Calculated properties

ordered MgSe0.5Te0.5 (R3m), S-for-Se substitution, 1 in 16 by r2SCAN -> substitutional energy -0.2 eV
Sc2Pt4AlGe (Amm2), (010) surface, 3.5 Å film by PBEsol -> calculated band gap 0.0 eV
La3SbO3 (C2/m), Ge substituting for Sb, 25% Ge by PBEsol (remark: doubtful) -> net magnetic moment of the simulation cell (spin only) 0.331 μ_B, largest single-site spin moment (m_max) 0.104 μ_B
Ti2WAl (Fm-3m), (110) slab, 11.1 Å film by PBEsol (remark: doubtful: the average over energy may be far from the value at the Fermi level itself, and can even change the other way) -> electronic density of states near the Fermi level (within about 0.2 eV) 0.941 states/eV per atom
IrPdNi4Ge4Si2 (I4mm) by PBEsol -> ΔE_f -0.3 eV per atom
FeAg2ZnO4 (P2/m), neutral Fe-on-Ag antisite (site 2 of 2), 32-atom cell, from the pure elements by r²SCAN+rVV10 (remark: doubtful: it includes the strain energy of another functional's geometry) -> E_f -0.8 eV
CoSi (P21/c), (001) slab, 9.0 Å film by r2SCAN -> surface formation energy 2.0 J m-2
CdAl4SbP3Se (Pm) by r2SCAN -> V/N 23 Å³ per atom